Calculated properties

formula	case	theory	remark	result
a free-standing (111) film of 5 cation layers cut from non-polar orthorhombic (Pbcn) ZrO2	indexed on a 5.0 × 5.6 × 5.2 Å cell, bare	PBEsol on r²SCAN+rVV10 geometries	not checked against measurements	parent-crystal ΔE vs. bulk monoclinic (P21/c) 159.5 meV per cation
OH-terminated amorphous HfO₂ (6.7 OH nm⁻²)	inhibitor layer of pyridine (bound by pyridine → pyridine*), 1.19 nm² surface unit cell	rev-vdW-DF2//r²SCAN+rVV10	r2SCAN+rVV10 missed its lab check on layers' densities and losses; one patch of a glass that a learned potential made; this layer may not form	stepwise reaction energy per added molecule for a coverage increase from 0 to 0.8 molecules/nm² -1.19 eV